compound & system & method & remark & vacancy exchange barrier with a neighboring W vacancy [eV] \\
\hline
Sb on W's site in amorphous W36Si14N50 & mean over sites & PBEsol on r2SCAN geometries & not checked against measurements; a learned potential made the glass; the glass settled further at some sites; other atoms move most in some hops; sites were chosen for an easy hop of the host's atom & 1.40 \\
Si atom occupying an W site in amorphous Ru46W28N26 & sample mean, one value per site & PBEsol on r2SCAN geometries & not checked against measurements; a learned potential made the glass; other atoms move most in some hops; some hops end in hardly any well; only 2 sites gave a value; sites were chosen for an easy hop of the host's atom & 0.56 \\
Na atom occupying an W site in amorphous W50Si20N30 & sample mean, one value per site & PBEsol on r2SCAN geometries & not checked against measurements; a learned potential made the glass; only 1 site gave a value; sites were chosen for an easy hop of the host's atom & 0.74 \\